Simulation summary

r2SCAN, against HSE06's band edges predicts that P on S's site in RbGaSi2S6 (P1) has a donor level below the CBM of 3.09 eV, an acceptor ionization energy of 1.98 eV, a depth of the deepest CTL from the closest band edge of 1.98 eV and a classical energy barrier to non-radiative capture at the defect of 1.71 eV.
r2SCAN, against HSE06's band edges predicts that C on N's site in LiGe2N3 (Cmc21) has a donor level below the CBM of 3.88 eV, a depth of the impurity acceptor level above the top of the valence band of 1.88 eV and a depth of the deepest CTL from the closest band edge of 1.88 eV.
a hydrogen-like model (on r2SCAN's band mass) predicts that H_i in RbGa3O5 (R-3c, rhombohedral) (remark: a hydrogen-like estimate) has a donor level below the CBM of 0.03 eV and a depth of the deepest CTL from the closest band edge of 0.03 eV.
r2SCAN, against HSE06's band edges predicts that Cu_i in hafnon (hafnium orthosilicate) has a donor level below the CBM of 1.63 eV, an acceptor ionization energy of 5.62 eV and a depth of the deepest CTL from the closest band edge of 2.08 eV.
r2SCAN, against HSE06's band edges predicts that P_S in Mg2BeS3 (Cmc2_1, orthorhombic) has a donor level below the CBM of 3.73 eV, an acceptor ionization energy of 1.90 eV, a depth of the deepest CTL from the closest band edge of 1.90 eV, an acceptor-related photoluminescence band maximum ħω_max of 2.45 eV and a classical energy barrier to non-radiative capture at the defect of 2.71 eV.
r2SCAN, against HSE06's band edges gives K_i in orthorhombic zirconium molybdate a donor level below the CBM of 0.71 eV and a depth of the deepest CTL from the closest band edge of 0.71 eV.
r2SCAN, against HSE06's band edges gives H_i in LiZnAlAs2 (P-4m2, tetragonal) a donor level below the CBM of 0.81 eV, an acceptor ionization energy of 0.78 eV, a depth of the deepest CTL from the closest band edge of 0.78 eV and a formation energy of H_i⁺ at the VBM of 1.03 eV.
r2SCAN+rVV10, against HSE06's band edges gives P on S's site in chalcopyrite AgAlS2 (I-42d) a donor level below the CBM of 2.74 eV, a depth of the impurity acceptor level above the top of the valence band of 1.52 eV and a depth of the deepest CTL from the closest band edge of 1.52 eV.
r2SCAN, against HSE06's band edges predicts that interstitial F in Al2TiO5 (C2/c) has a donor level below the CBM of 1.97 eV, an acceptor ionization energy of 2.18 eV and a depth of the deepest CTL from the closest band edge of 1.97 eV.
r2SCAN, against HSE06's band edges predicts that interstitial H in BaTi2O5 (C2) has a donor level below the CBM of 0.20 eV, a depth of the deepest CTL from the closest band edge of 0.20 eV and an E_f(H_i⁺) at the VBM referenced to H2(g) of -2.09 eV.
r2SCAN, against HSE06's band edges predicts that H_i in NaBC (P-6m2, hexagonal) has a donor level below the CBM of 0.35 eV, an acceptor ionization energy of 0.57 eV, a depth of the deepest CTL from the closest band edge of 0.35 eV and a formation energy of H_i⁺ at the VBM of 1.64 eV.
r2SCAN, against HSE06's band edges predicts that N_O in LaSbO3 (Pnma, orthorhombic) has a donor level below the CBM of 2.28 eV, an acceptor ionization energy of 1.09 eV and a depth of the deepest CTL from the closest band edge of 1.09 eV.
r2SCAN, against HSE06's band edges gives H_i in BeSiP2 (I-42d, tetragonal) a donor level below the CBM of 0.54 eV, an acceptor ionization energy of 1.33 eV, a depth of the deepest CTL from the closest band edge of 0.54 eV and a formation energy of H_i⁺ at the VBM of 0.93 eV.
a hydrogen-like model (on r2SCAN's band mass) gives Cu_i in Ge3SiO8 (Cmmm, orthorhombic) (remark: a hydrogen-like estimate) a donor level below the CBM of 0.03 eV.
r2SCAN+rVV10, against HSE06's band edges gives Ge_As in orpiment (diarsenic trisulfide) a donor level below the CBM of 1.62 eV, a depth of the impurity acceptor level above the top of the valence band of 1.16 eV and a depth of the deepest CTL from the closest band edge of 1.16 eV.
r2SCAN, against HSE06's band edges gives H_i in La4TiO4Se4 (C2/m, monoclinic) a donor level below the CBM of 0.23 eV, a depth of the deepest CTL from the closest band edge of 0.23 eV, an acceptor ionization energy of 1.25 eV and a formation energy of H_i⁺ at the VBM of -0.02 eV.
a hydrogen-like model (on r2SCAN's band mass) gives interstitial H in Cu2HgGeSeS3 (Cm) (remark: a hydrogen-like estimate) a donor level below the CBM of 0.01 eV and a depth of the deepest CTL from the closest band edge of 0.01 eV.
r2SCAN+rVV10, against HSE06's band edges predicts that H_i in InAl6Sb7 (P6_3, hexagonal) has a donor level below the CBM of 1.10 eV, an acceptor ionization energy of 0.41 eV, a depth of the deepest CTL from the closest band edge of 0.41 eV and a formation energy of H_i⁺ at the VBM of 1.47 eV.
r2SCAN, against HSE06's band edges gives H_i in CsGaTe2 (C2/c, monoclinic) a donor level below the CBM of 1.08 eV, an acceptor ionization energy of 1.15 eV, a depth of the deepest CTL from the closest band edge of 1.08 eV and a formation energy of H_i⁺ at the VBM of 0.69 eV.
r2SCAN, against HSE06's band edges gives Cu_i in Lu2W3O12 (lutetium tungstate) (R-3c, rhombohedral) a donor level below the CBM of 1.17 eV, an acceptor ionization energy of 5.39 eV and a depth of the deepest CTL from the closest band edge of 1.34 eV.
r2SCAN+rVV10, against HSE06's band edges predicts that H_i in ReSeS (rhenium sulfide selenide) (P-1, triclinic) has a donor level below the CBM of 0.50 eV, an acceptor ionization energy of 1.19 eV, a depth of the deepest CTL from the closest band edge of 0.50 eV and a formation energy of H_i⁺ at the VBM of 1.12 eV.
r2SCAN, against HSE06's band edges predicts that interstitial H in ZnBe3Te4 (P63mc) has a donor level below the CBM of 1.84 eV, an acceptor ionization energy of 0.66 eV, a depth of the deepest CTL from the closest band edge of 0.66 eV and a formation energy of H_i⁺ at the VBM of 1.52 eV.
r2SCAN+rVV10, against HSE06's band edges gives S_Cl in GaTeCl (Pnma, orthorhombic) a donor level below the CBM of 2.30 eV, a depth of the impurity acceptor level above the top of the valence band of 1.22 eV and a depth of the deepest CTL from the closest band edge of 1.22 eV.
r2SCAN, against HSE06's band edges predicts that Li_i in Bi2Ti2O7 (bismuth pyrotitanate) (Ima2, orthorhombic) has a donor level below the CBM of 0.41 eV and a depth of the deepest CTL from the closest band edge of 0.41 eV.
a hydrogen-like model (on r2SCAN's band mass) predicts that H_i in LiCa6LaTi8O24 (Pm, monoclinic) (remark: a hydrogen-like estimate) has a donor level below the CBM of 0.00 eV and a depth of the deepest CTL from the closest band edge of 0.00 eV.
r2SCAN, against HSE06's band edges gives H_i in LiTaO2 (P6_3/mmc, hexagonal) a donor level below the CBM of 0.93 eV, an acceptor ionization energy of 1.77 eV, a depth of the deepest CTL from the closest band edge of 0.93 eV and a formation energy of H_i⁺ at the VBM of 1.41 eV.
r2SCAN+rVV10, against HSE06's band edges predicts that As_Se in CaCdSe2 (R-3m, rhombohedral) has a donor level below the CBM of 2.15 eV, a depth of the impurity acceptor level above the top of the valence band of 0.82 eV and a depth of the deepest CTL from the closest band edge of 0.82 eV.
r2SCAN, against HSE06's band edges gives H_i in antiperovskite Ca3SnO (Pm-3m, cubic) a donor level below the CBM of 0.20 eV, a depth of the deepest CTL from the closest band edge of 0.17 eV, an acceptor ionization energy of 0.17 eV and a formation energy of H_i⁺ at the VBM of 1.31 eV.
r2SCAN, against HSE06's band edges gives H_i in Zn2TiO4 (zinc orthotitanate) (Pnma, orthorhombic) a donor level below the CBM of 1.09 eV, a depth of the deepest CTL from the closest band edge of 1.09 eV and an E_f(H_i⁺) at the VBM referenced to H2(g) of -2.20 eV.
r2SCAN, against HSE06's band edges gives Cl_i in Ba2TiO4 (barium orthotitanate) (I4/mmm, tetragonal) a donor level below the CBM of 1.92 eV and a depth of the deepest CTL from the closest band edge of 1.37 eV.
r2SCAN, against HSE06's band edges predicts that H_i in KMg2BiTe (Pnma, orthorhombic) (remark: relaxed again to a volume 8% larger than its try's) has a donor level below the CBM of 0.91 eV, an acceptor ionization energy of 0.35 eV, a depth of the deepest CTL from the closest band edge of 0.35 eV and a formation energy of H_i⁺ at the VBM of 1.15 eV.
r2SCAN, against HSE06's band edges gives H_i in CuInI4 (I-4, tetragonal) a donor level below the CBM of 1.27 eV, an acceptor ionization energy of 1.27 eV, a depth of the deepest CTL from the closest band edge of 1.27 eV and a formation energy of H_i⁺ at the VBM of 0.85 eV.